First-principles data

We ran r²SCAN+rVV10 on the monoclinic Fe5B2(30-1) surface (C2/c) and found that its work function Φ is 4.5 eV. When the tetragonal Nd2Rh2Pd4B(101) surface (P4/mmm) is calculated with r2SCAN, the work function Φ is 3.7 eV. We ran r2SCAN on the orthorhombic Ta3Al(110) surface (Cmcm) and found that its work function Φ is 4.2 eV. We ran r2SCAN on the tetragonal Mn4RuAl5(121) surface (P4/m) and found that its work function Φ is 4.6 eV. When the tetragonal Nb4NiBi2(110) surface (I4/mcm) (non-spin-polarized) is calculated with r2SCAN, the work function Φ is 4.5 eV. When the rhombohedral Ti4V3(02-27) surface (R-3m) is calculated with PBEsol, the work function Φ is 3.5 eV. When the tetragonal Ti4N5(100) surface (I4/m) is calculated with r2SCAN, the work function Φ is 4.3 eV. When the (113) surface of NdPdBi2 (P4/nmm) is calculated with r²SCAN+rVV10, the work function Φ is 4.0 eV. When the (100) surface of CoPd3Bi8 (P2/m) (no spin) is calculated with r²SCAN+rVV10, the work function Φ is 4.0 eV. We ran r²SCAN+rVV10 on the (101) surface of BeP2 (I41/amd) and found that its work function Φ is 5.2 eV. We ran r2SCAN on the tetragonal Ce2Sb(100) surface (I4/mmm) and found that its work function Φ is 2.9 eV. We ran PBEsol on the (10-10) surface of TaGe2 (P6222) and found that its work function Φ is 4.2 eV. When the (110) surface of HoSc4Mg5 (P4/mmm) is calculated with r2SCAN, the work function Φ is 3.8 eV. When the L12 Mn3Sb(111) surface (Pm-3m) is calculated with r2SCAN, the work function Φ is 4.0 eV. When a (0001)-oriented surface of hexagonal iron carbide (Fe3C) (P6322) is calculated with r2SCAN, the work function Φ is 5.1 eV. We ran r²SCAN+rVV10 on the tetragonal Li2SrBi2(112) surface (P4/nmm) and found that its work function Φ is 4.0 eV. We ran r2SCAN on the orthorhombic Hf2ZnN(001) surface (Cmcm) and found that its work function Φ is 3.5 eV. We ran r²SCAN+rVV10 on the tetragonal LiBi(101) surface (P4/mmm) and found that its work function Φ is 4.0 eV. We ran r²SCAN+rVV10 on the (10-1) surface of Ba8Bi4O3 (C2) and found that its work function Φ is 2.1 eV. When the orthorhombic YCuSi2(131) surface (Cmcm) is calculated with r2SCAN, the work function Φ is 4.0 eV. When the hexagonal YGa2(10-12) surface (P6/mmm) is calculated with r2SCAN, the work function Φ is 3.5 eV. When the tetragonal RhCu2Al7(110) surface (P4/mnc) is calculated with r2SCAN, the work function Φ is 4.1 eV. When the Cu3Au-type TiZn3(110) surface is calculated with r2SCAN, the work function Φ is 4.1 eV. When the (100) surface of ZrRhCu2 (Pmmn) is calculated with r²SCAN+rVV10, the work function Φ is 4.5 eV. We ran r2SCAN on the tetragonal Y5AlS4(310) surface (I4/m) and found that its work function Φ is 3.0 eV. When the orthorhombic Fe2NiB(021) surface (Pnma) is calculated with r2SCAN, the work function Φ is 4.7 eV. We ran r2SCAN on the hexagonal Re3Rh(10-13) surface (P63/mmc) and found that its work function Φ is 4.6 eV. When the (110) surface of CsCl-type MgPd (Pm-3m) is calculated with r2SCAN, the work function Φ is 4.1 eV. We ran r²SCAN+rVV10 on the tetragonal ThRu2Si2(103) surface (I4/mmm) and found that its work function Φ is 4.0 eV. We ran r2SCAN on the pyrite-type rhodium ditelluride(210) surface and found that its work function Φ is 4.8 eV. We ran r2SCAN on the cubic TaV3(110) surface (Fm-3m) and found that its work function Φ is 4.7 eV. When the titanium tin carbide MAX phase(10-12) surface is calculated with r2SCAN, the work function Φ is 3.4 eV.